First-principles data

Task: estimate the DD-PBE0 on HSE06 geometries result for the Hf-Y pair (Hf$_{\mathrm{Al}}$–Y$_{\mathrm{Al}}$) in wurtzite AlN (charge 0, spin 1/2, about C1 symmetry, nucleus: Al with 4 N at 1.88 to 1.89 Å, 5.31 Å from the atom with the most spin).
Answer: ²⁷Al nuclear quadrupole coupling constant (NQCC) 1.76 MHz and net unpaired spin inside the atomic Voronoi polyhedron 0.006 electrons